DFT results

We ran r²SCAN+rVV10 on triclinic Te16O33 (space group P1) and found that its formation energy is -1.1 eV atom⁻¹.